transition-state theory on r²SCAN+rVV10 (no better than guessing on published processes) run on clean TiN(100) vs. amorphous Si₃N₄ (4.3 NH₂/nm², 4.3 NH/nm²), initial uptake of tricarbonyl(2,3-dimethylbutadiene)ruthenium after the inhibitor 3-hexyne (100 Pa; a full layer wherever it stays), precursor partial pressure 10 Pa (remark: this method missed its lab check on sticking probabilities; first steps on ideal surfaces, not a film's selectivity; one patch of a glass that a learned potential made; the limits are for a further step that takes 1 s or no time; the slab has a lower form; this approach missed its lab check on selectivity; uptake on TiN(100) is rough) finished: lower-bound estimate of the decadic logarithm of the uptake-rate ratio of TiN(100) to Si₃N₄ at 150 °C = -11.0, lower-bound estimate of the decadic logarithm of the uptake-rate ratio of TiN(100) to Si₃N₄ at 250 °C = -12.0, lower-bound estimate of the decadic logarithm of the uptake-rate ratio of TiN(100) to Si₃N₄ at 350 °C = -12.6, log10 of the TiN(100)/Si₃N₄ uptake rate ratio, upper limit, at 150 °C = -7.6, log10 of the TiN(100)/Si₃N₄ uptake rate ratio, upper limit, at 250 °C = -6.6, log10 of the TiN(100)/Si₃N₄ uptake rate ratio, upper limit, at 350 °C = -5.9